Task: estimate the r²SCAN result for the (100) surface of PtNiGa (C2/m) (12.0 Å film).
Answer: surface energy γ 1.69 J m⁻²

Task: estimate the HSEsol result for CuPtSb (F-43m).
Answer: density of states within about 0.2 eV of the Fermi energy 0.366 states/eV per atom and average v$_F$ 11.19 10⁵ m/s